Computed values

Crystal  Symmetry  System  Functional  Remark  Result  lab value
orthorhombic tantalum niobium carbide Ta$_2$NbC$_3$  Immm  on the lattice of Ta2VC3  DFT (PBE)  -  electronic density of states near the Fermi level (within about 0.2 eV) 0.287 states/eV per atom  -
InAuPdSn  F-43m  -  DFT (PBE)  -  electronic density of states near the Fermi level (within about 0.2 eV) 0.518 states/eV per atom; avg. Fermi velocity v$_F$ 7.504 10⁵ m/s  -
NbWS4  P-6m2  +0.8% biaxial strain in the (0001) plane  vdW-DF-C09  -  electronic density of states near the Fermi level (within about 0.2 eV) 0.439 states/eV per atom; energy difference ΔE with respect to the unstrained lattice 2.117 meV atom⁻¹; avg. in-plane stress (+ = tension) 2.193 GPa  -
WVS2Se2  P3m1  biaxial ε∥ = +2%, (0001) plane  SCAN  -  electronic density of states near the Fermi level (within about 0.2 eV) 0.131 states/eV per atom; spin polarisation near the Fermi level -27.12 %; largest atomic spin magnetic moment 1.069 Bohr magnetons  -
bcc Ni  -  at 4.5 GPa  DFT-LDA  -  electronic density of states near the Fermi level (within about 0.2 eV) 1.909 states/eV per atom; avg. Fermi velocity v$_F$ 2.543 10⁵ m/s; spin polarisation near the Fermi level -39.49 %; largest atomic spin magnetic moment 0.427 Bohr magnetons; relative enthalpy ΔH (vs. HCP) 79.07 meV atom⁻¹  Ni (fcc, Fm-3m) at ambient pressure: ordered moment = 0.6 μB (for Ni, 0 K, neutron diffraction)
theta-TaN  -  -1% biaxial strain in the (0001) plane  DFT (PBEsol)  -  electronic density of states near the Fermi level (within about 0.2 eV) 0.034 states/eV per atom; energy difference ΔE with respect to the unstrained lattice 6.231 meV atom⁻¹; avg. in-plane stress (+ = tension) -8.786 GPa  -
rock-salt NbC  Fm-3m  -  MS2  -  electronic density of states near the Fermi level (within about 0.2 eV) 0.353 states/eV per atom; avg. Fermi velocity v$_F$ 8.407 10⁵ m/s  -
CsCl-type RuAl  -  +2.4% biaxial strain in the (001) plane  DFT-LDA  -  electronic density of states near the Fermi level (within about 0.2 eV) 0.799 states/eV per atom; avg. Fermi velocity v$_F$ 5.499 10⁵ m/s  -
orthorhombic zirconium molybdenum ruthenium silicide Zr$_2$MoRu$_3$Si$_3$  Amm2  -2% uniaxial strain along [100]  DFT (PBEsol)  -  electronic density of states near the Fermi level (within about 0.2 eV) 0.607 states/eV per atom; energy difference ΔE with respect to the unstrained lattice 2.906 meV atom⁻¹; σ (uniaxial, tension positive) -2.975 GPa  -
molybdenum tin selenide MoSnSe$_4$  -  freestanding sheet  DFT (PBEsol)  -  electronic density of states near the Fermi level (within about 0.2 eV) 0.586 states/eV per atom  -
WMoN2  P-3m1  -0.5% uniaxial strain along [0001]  rSCAN  -  electronic density of states near the Fermi level (within about 0.2 eV) 0.415 states/eV per atom; avg. Fermi velocity v$_F$ 7.665 10⁵ m/s  -
cubic TiMoRe$_2$ intermetallic  Fm$\bar{3}$m  -1% biaxial strain in the (110) plane  DFT (PBE)  -  electronic density of states near the Fermi level (within about 0.2 eV) 0.397 states/eV per atom; avg. Fermi velocity v$_F$ 4.110 10⁵ m/s; energy difference ΔE with respect to the unstrained lattice 4.805 meV atom⁻¹; avg. in-plane stress (+ = tension) -5.152 GPa  -
orthorhombic Li$_4$SnSiP$_4$  Amm2  -  DFT-LDA  -  electronic density of states near the Fermi level (within about 0.2 eV) 0.224 states/eV per atom  -
NbRuCoAl  P4mm  -0.8% biaxial strain in the (001) plane  DFT (PBE)  -  electronic density of states near the Fermi level (within about 0.2 eV) 0.760 states/eV per atom; avg. Fermi velocity v$_F$ 2.823 10⁵ m/s  -
monoclinic cobalt hafnium zirconium silicide Co$_4$HfZrSi$_4$  C2/m  -1.6% biaxial strain in the (001) plane  DFT (PBEsol)  -  electronic density of states near the Fermi level (within about 0.2 eV) 0.525 states/eV per atom; energy difference ΔE with respect to the unstrained lattice 8.465 meV atom⁻¹; avg. in-plane stress (+ = tension) -6.365 GPa  -
hexagonal ordered PtSb$_{0.5}$As$_{0.5}$  P$\bar{6}$m2  +1% biaxial strain in the (0001) plane  DFT (PBEsol)  doubtful: the average over energy may be far from the value at the Fermi level itself, and can even change the other way  electronic density of states near the Fermi level (within about 0.2 eV) 0.468 states/eV per atom  -